optB88-vdW//rev-vdW-DF2 gives the decomposition of SiHCl2* into SiHCl* and Cl* over Si/Ti-terminated TiSi2(131) in the C54 phase (lattice constants ordered a < b < c) (remark: the same calculation in rev-vdW-DF2 missed its lab check; no saddle, as the path falls straight to the products; the top lies below the separated reactants or products) a ΔE_max of the proposed path vs. adsorbed reactant of -0.01 eV.
RPBE//rev-vdW-DF2 gives the dissociation of adsorbed AlH(CH2CHCH2) into adsorbed AlH and CH2CHCH2 on the Al-terminated NiAl(100) surface (remark: no saddle, as the path falls straight to the products) a ΔE_max of the proposed path vs. adsorbed reactant of 0.12 eV.
optB88-vdW//rev-vdW-DF2 predicts that the reaction Zr(CH3C(CH2)CH3)Cp2Cl* → ZrCp2Cl* + CH3C(CH2)CH3* on Al-terminated D023-ZrAl3(110) (remark: the same calculation in rev-vdW-DF2 missed its lab check; no saddle was found on the path) has a ΔE_max of the proposed path vs. adsorbed reactant of 0.21 eV.
RPBE//rev-vdW-DF2 predicts that the surface reaction Ir(cyclo[C(CH2CH2)CHCHCHCH])(cod)(ads) → Ir(cod)(ads) + cyclo[C(CH2CH2)CHCHCHCH](ads) on Ir(100) (cod: 1,5-cyclooctadiene) (remark: an adsorbate's ring lies on the surface, and has nearly left its metal; close to its periodic image, so may depend on the cell's size; the barrier may be far too high, as the path may not begin at the reactant's lowest pose; no saddle, as the path falls straight to the products) has a ΔE_max of the proposed path vs. adsorbed reactant of 0.23 eV.
r2SCAN+rVV10//rev-vdW-DF2 predicts that the reaction AlH3(N(CH3)3)* → AlH3* + N(CH3)3* on Al-terminated θ-CuAl2(001) precovered with 6.2 I per nm² (lateral cell area: 1.46 nm²) (remark: the same calculation in rev-vdW-DF2 missed its lab check on clean surfaces' barriers; the layer rearranges into a higher form than its reference, and a lower one may exist; the surface itself rearranges; no saddle, and the path may rise further) has a ΔE_max of the proposed path vs. adsorbed reactant of 0.84 eV.
RPBE//rev-vdW-DF2 predicts that Al(iPr-amd)(C2H5)2(ads) → Al(C2H5)2(ads) + iPr-amd(ads) on Ni2Al3(10-11) with Al termination (iPr-amd: N,N'-diisopropylacetamidinate) (remark: no saddle was found on the path; the reactant is unbound in this method, so this means little) has a ΔE_max of the proposed path vs. adsorbed reactant of 0.38 eV.
optB88-vdW//rev-vdW-DF2 predicts that the bond scission of adsorbed BHF2 that gives BF2* and H* on rhodium (100) (remark: the same calculation in rev-vdW-DF2 missed its lab check; no saddle was found on the path) has a ΔE_max of the proposed path vs. adsorbed reactant of 0.00 eV and an Ea,app along the proposed path (gas-phase reactant as reference) of -0.14 eV.